First-principles data

Calculations on ReMoP2 in P63/mmc with PET-OMat-S (machine-learned potential) (remark: without LO-TO splitting) yield a highest phonon wavenumber at q = 0 (without LO–TO splitting) of 459 1/cm.
Calculations on NaBaVF6 in P312 with SevenNet-l3i5 (machine-learned potential) (remark: without LO-TO splitting) yield a highest phonon wavenumber at q = 0 (without LO–TO splitting) of 503 1/cm.
With rVV10, we obtain for orthorhombic V2Mn3Al in Cmmm (remark: doubtful) a DOS within ~0.2 eV of EF of 0.624 states/eV per atom, a spin polarization near EF of -62.95 % and a largest local magnetic moment (spin contribution) of 1.585 μB.
With MS-PBEl, we obtain for tetragonal FeHf2Ga2 in P4/mbm a cell volume per atom of 17 Å^3/atom.